Computed values

With HSE06, we obtain for Pb2Sb2O7 (Imma) a calculated E_g (direct) of 3.353 eV.

With HSE06, we obtain for Mg2CdHgS2Se2 (Pmm2) (+1.5% (010) biaxial strain) a calculated E_g (direct) of 2.044 eV.